Simulation summary

pyrite-type platinum diphosphide
functional: DFT (r2SCAN)
calculated E<sub>g</sub>^dir: 1.743 eV